Computed values

crystal	space group	theory	remark	result
monoclinic I6Na3Tm	C2	r2SCAN+rVV10	-	average Bader charge of Na 0.86 e; average Bader charge of Tm 1.93 e; average Bader charge of I -0.75 e
K3Ho2ErSe6	C2/m	r2SCAN+rVV10 shifted to the HSE06 gap	4f levels left out	absorption threshold for vertical transitions at α = 1 μm⁻¹ 3.60 eV; computed absorption onset relative to the band gap 0.87 eV; absorption threshold for vertical transitions at α = 10 μm⁻¹ 3.69 eV; direct-transition absorption coefficient α(589 nm) 0.00 per μm; ideal PCE at 0.5 μm absorber thickness (direct transitions only) 0.7 %
monoclinic CaCoO7P2	P21/c	r2SCAN+U	-	energy offset ΔE to the next same-spin valence band 0.00 eV
tetragonal MnSnSr	P4/nmm	r²SCAN	-	second-order elastic constant C11 93.3 GPa; second-order elastic constant C12 10.7 GPa; second-order elastic constant C13 27.8 GPa; second-order elastic constant C33 64.6 GPa; second-order elastic constant C44 29.9 GPa; second-order elastic constant C66 34.3 GPa
orthorhombic AlH4Na	Cmcm	r2SCAN shifted to the HSE06 gap	-	refractive index n along [100] at λ = 589 nm 1.64; index of refraction for b-polarized light (589 nm) 1.67; n (E ∥ c, λ = 589 nm) 1.63
Cs2Cu3HfF12	R-3m	HSE06	-	computed min. direct gap 4.72 eV; computed electronic band gap E_g with SOC included 4.71 eV
monoclinic BaInLiO3	P21/m	r²SCAN	-	hole band mass in a direction inclined at 3° to [001] 1.9 m0; hole effective mass along b 5.0 m0; hole effective mass at 3° from the normal to the bc plane 8.7 m0
ZrPd7Al2	I4/mmm	r²SCAN	-	CIE L* 83; a* value -3; CIELAB b* (+ yellow, − blue) 3; C*_ab 4
monoclinic C4H10HgS2	C2/c	r2SCAN+rVV10	-	energy above hull (E_hull) 56 meV/atom; crystal binding energy relative to isolated atoms 3.76 eV/atom; volumetric mass density 3.02 g/cm³; ΔE_f with SOC -0.163 eV/atom
tetragonal Ca3F10Tl4	I4/mmm	r²SCAN	-	ΔE(VB1–VB2) 0.00 eV
Li2MgZnF6	R3	r²SCAN	-	m_h* (ab plane) 25 m0; hole effective mass along c 9.3 m0
orthorhombic Ir6RuW5	Immm	r²SCAN	-	5d-projected electron count per W site in the occupied bands 4.9; occupied W 5d band center relative to the Fermi level -3.48 eV; 4d-projected electron count per Ru site in the occupied bands 7.2; occupied Ru 4d band center relative to the Fermi level -3.22 eV; 5d-projected electron count per Ir site in the occupied bands 7.8; occupied Ir 5d band center relative to the Fermi level -3.85 eV
BaCaZr2O6	Cmmm	r²SCAN	-	slope of E_g versus pressure 8.1 meV/GPa; computed change in band gap per unit volumetric strain -1.26 eV; computed direct band gap deformation potential ∂E_g,dir/∂ln V 0.04 eV; inverse volume compressibility 155 GPa
tetragonal BiCa2	I4/mmm	r2SCAN+rVV10	-	ab-plane effective electron mass 0.56 m0; effective mass of electrons along the crystallographic c axis 3.5 m0
tetragonal GdPd2Si2	I4/mmm	r²SCAN	-	closest Si–Si contact distance 2.34 Å; nearest-neighbour bond length d(Pd–Si) 2.46 Å; nearest-neighbour bond length d(Gd–Si) 3.17 Å
A15 V3Pt	Pm-3n	r²SCAN	metallic, and in good metals electrons carry most of the heat	Pugh's ratio B/G 1.88; speed of sound (longitudinal) 5.88 km/s; transverse acoustic velocity 3.28 km/s; average sound velocity 3.65 km/s; Debye temperature T_D 453 K; theoretical minimum κ_L 1.2 W/mK